DFT results

Within PET-OMat-S+D3(BJ) (machine-learned potential), NSe2O in P-1, no. 2 (at 0.5 GPa) is found to have an average volume per atom of 17.5 Å³/atom. Within HSE06, Ta2Nb3C2N3 in P-6m2, no. 187 is found to have an average volume per atom of 10.9 Å³/atom. AgAuSn4 in P4/mmm, no. 123 was studied in PET-OMat-S (machine-learned potential), where its average volume per atom equals 26.1 Å³/atom. Within PBEsol, TiZrMo4 in F-43m, no. 216 is found to have an average volume per atom of 17.1 Å³/atom.